{"formula": "AgGaSnSe₄", "sg": "I4̄", "xc": "r2SCAN+rVV10", "net magnetization [μ_B/atom]": 0.00}